Computed values

rev-vdW-DF2 gives COH(a) → OH(a) + C(a) on the ruthenium (101̄5) surface a TS C···O distance (bond cleavage) of 1.79 Å, a modulus of the imaginary harmonic frequency of the transition structure on a rigid slab of 357 cm⁻¹, a net Bader charge of the adsorbate at the transition state of -0.82 e and a ΔZPE‡ (forward) of -0.03 eV.

rev-vdW-DF2 gives the dissociation of adsorbed CCHCHCO into adsorbed CCHCHC and O on Rh(211) a TS C···O distance (bond cleavage) of 1.86 Å, a modulus of the imaginary harmonic frequency of the transition structure on a rigid slab of 460 cm⁻¹, a net Bader charge of the adsorbate at the transition state of -1.15 e and a ΔZPE‡ (forward) of -0.02 eV.

rev-vdW-DF2 gives the reaction CF3C(O)2CHC(CF3)O* → hfac* + O* on Ir(111) (hfac: hexafluoroacetylacetonate) a TS C···O distance (bond cleavage) of 1.75 Å, a modulus of the imaginary harmonic frequency of the transition structure on a rigid slab of 258 cm⁻¹, a net Bader charge of the adsorbate at the transition state of -1.50 e and a ΔZPE‡ (forward) of -0.05 eV.

rev-vdW-DF2 gives COOH* → CO* + OH* on Al/Sc-terminated Al₃Sc(111) a TS C···O distance (bond cleavage) of 1.75 Å, a modulus of the imaginary harmonic frequency of the transition structure on a rigid slab of 256 cm⁻¹, a net Bader charge of the adsorbate at the transition state of -0.93 e and a ΔZPE‡ (forward) of -0.09 eV.

rev-vdW-DF2 predicts that the reaction CH3C(CH)O* → CH3CCH* + O* on Si-terminated CoSi2(111) has a TS C···O distance (bond cleavage) of 1.92 Å, a modulus of the imaginary harmonic frequency of the transition structure on a rigid slab of 335 cm⁻¹, a net Bader charge of the adsorbate at the transition state of -2.00 e and a ΔZPE‡ (forward) of -0.06 eV.

rev-vdW-DF2 predicts that HCO* → CH* + O* on Co/Si-terminated CoSi(100) has a TS C···O distance (bond cleavage) of 1.89 Å, a modulus of the imaginary harmonic frequency of the transition structure on a rigid slab of 310 cm⁻¹, a net Bader charge of the adsorbate at the transition state of -1.57 e and a ΔZPE‡ (forward) of -0.06 eV.

rev-vdW-DF2 gives the elementary step CH₃O* + * → CH₃* + O* on TaSi₂(101̄2) with Si termination (remark: a structure isn't fully relaxed; the surface itself rearranges) a TS C···O distance (bond cleavage) of 2.10 Å, a modulus of the imaginary harmonic frequency of the transition structure on a rigid slab of 397 cm⁻¹, a net Bader charge of the adsorbate at the transition state of -1.17 e and a ΔZPE‡ (forward) of -0.14 eV.

rev-vdW-DF2 predicts that CHOH dissociation into CH and OH on the Ni-terminated (100) surface of δ-Ni₂Si (lattice axes b < a < c) has a TS C···O distance (bond cleavage) of 2.01 Å, a modulus of the imaginary harmonic frequency of the transition structure on a rigid slab of 301 cm⁻¹, a net Bader charge of the adsorbate at the transition state of -0.99 e and a ΔZPE‡ (forward) of -0.08 eV.